First-principles data

At the HSE level, Ca on In's site in InAlP2 (P-4m2) (remark: not checked against measurements) shows a (−1/0) defect level above the top of the valence band of 0.23 eV and a (−1/0) defect level below the bottom of the conduction band of 2.03 eV.
At the PBEsol ΔSCF on HSE06 geometries level, an O atom (bonded to 1 H at 0.98 Å and 2 Al at 1.80 to 1.86 Å; bonded to the added H; 3.1 Å into the amorphous Al2O3 from the interface) at an O vacancy with added H (charge +3; 3.7 Å into the amorphous Al2O3 from the interface) in a stack of a-Al$_{2}$O$_{3}$-coated a-InGaZn$_{4}$O$_{7}$ (remark: atoms' shifts narrowly missed their lab check; one small model of the interface; includes a wider rearrangement of the stack; atoms move off their sites; the passivant doesn't stay bonded at the defect; a lower structure may be missing) shows an O 1s core-level shift (CLS) referenced to the same atom in the defect-free cell of 2.62 eV, an O 1s ΔBE, initial-state part (with defect minus without, same atom) of 2.07 eV and a final-state (screening) contribution to the O 1s binding energy shift relative to the same atom in the defect-free structure of 0.55 eV.